| Compound | Space group | Theory | Result | measured |
|---|---|---|---|---|
| La5PtSi4 | No. 63 | r²SCAN | ΔEf -0.9 eV atom⁻¹ | - |
| PbCuFeS3 | No. 9 | r²SCAN | calculated direct gap Eg^dir 0.77 eV | - |
| hexagonal iron monostannide | - | PBE | magnetic moment 0.0 μB/atom | - |
| ThGeO4 | I41/a | DD-r²SCANH with spin-orbit coupling | calculated bandgap 7.2 eV | - |
| CeFeSi2 | No. 63 | PBE | shear modulus of elasticity 79 GPa; elastic modulus 196 GPa | - |
| tungsten(III) chloride | No. 148 | r²SCAN+U | mass density 4.68 g cm⁻³ | - |
| zirconium nitride iodide | No. 129 | r²SCAN+D3 | mass density 5.83 g cm⁻³; signed distance to the hull of all other phases (positive above) 67 meV atom⁻¹ | ZrNI (FeOCl type, Pmmn): density = 5.31 g/cm³ (X-ray density, X-ray powder diffraction) |
| RuTcBr6 | No. 162 | r²SCAN+rVV10 | calculated direct gap Eg^dir 0.55 eV | - |
| TlGaO2 | No. 92 | r²SCAN | ΔEf -1.5 eV atom⁻¹ | - |
| FrCuNpTe3 | P21/m | r²SCAN+rVV10 | magnetic moment 0.0 μB/atom | - |
| BaPtAs2 | Cmcm | r²SCAN+rVV10 | mass density 8.07 g cm⁻³; E_coh per atom 4.58 eV atom⁻¹; density of states at the Fermi energy 0.03 per eV per atom | - |
| Li2ReO4 | Cmce | PBEsol | ΔEf -1.9 eV atom⁻¹ | - |
| Ba2NiTeO6 | No. 164 | r²SCAN+U | magnetic moment 0.2 μB/atom | - |
| potassium aluminate | No. 46 | HSE06 | magnetic moment 0.0 μB/atom | - |
| Ca2MnWO6 | No. 14 | r²SCAN+U | mass density 5.72 g cm⁻³; signed distance to the hull of all other phases (positive above) -18 meV atom⁻¹ | - |
| AgCoF5 | No. 15 | r²SCAN+U | calculated bandgap 1.0 eV | - |
| Li10Cu2BN5 | C2/m | r²SCAN | calculated bandgap 0.3 eV | - |
| Cs2CuVS4 | No. 70 | r²SCAN+rVV10 | mh* along the heaviest direction 42.34 m₀; density of states effective mass of holes mdh 6.36 m₀; VB1–VB2 splitting at the VBM 0.04 eV; smallest energy separation to the next band among states near the valence band maximum 0.00 eV | - |
| NaSr3BiO6 | No. 167 | r²SCAN | mass density 5.84 g cm⁻³; signed distance to the hull of all other phases (positive above) -55 meV atom⁻¹; E_coh per atom 4.68 eV atom⁻¹ | - |
| CuAlPN3 | No. 20 | HSEsol | ΔEf -0.8 eV atom⁻¹ | - |
| YRe4B4 | P42/n | r²SCAN | V/N 13 Å^3/atom | - |
| SiHClF2 | No. 36 | optB86b-vdW | ΔEf -2.0 eV atom⁻¹ | - |
| BaAc2O4 | No. 194 | r²SCAN | ΔEf -3.3 eV atom⁻¹ | - |
| Li3Sr3Ni4N4 | Immm | PBEsol+DMFT at 600 K, paramagnetic | mass renormalisation factor within DMFT 1.4; Sommerfeld constant per formula unit calculated within DMFT 21.8 mJ/(mol K²); largest instantaneous local magnetic moment along one axis from DMFT 0.99 μB; largest long-lived local moment along one axis in paramagnetic DMFT 0.1 μB; energy gap from paramagnetic DMFT 0.0 eV | - |